[r2SCAN+rVV10] amorphous HfO2 with 6.7 OH groups/nm², surface Hf atom (bonded to 6 O, and to F of the adsorbate; 3.1 Å below the adsorbate-free surface's top heavy atom) beside intact adsorbed MoF6, adsorption density 0.84 nm⁻² (remark: one small patch, and a learned potential made the glass; partly dissociated, with a bond stretched by over 18%; a bond of the surface opens): shortest bond length Hf-O = 2.04 Å, longest bond length Hf-O = 2.30 Å, bond length Hf-F (to the adsorbate) = 2.09 Å